First-principles data

| compound | method | remark | result |
|---|---|---|---|
| melt-quenched amorphous Al0.89Nb0.11O1.61 | r²SCAN+rVV10 | a learned potential made the glass | ρ 3.474 g/cm^3; Young's modulus E 153.820 GPa; average cation coordination number 4.737; mean bond length ⟨d⟩ 1.834 Å; formation energy -3.174 eV atom⁻¹ |
| melt-quenched amorphous Si0.65Y0.25La0.1OxNy (N/(N+O) = 0.36) | a learned potential | - | ρ 3.846 g/cm^3; atomic number density 75.585 atoms/nm³; average cation coordination number 4.938 |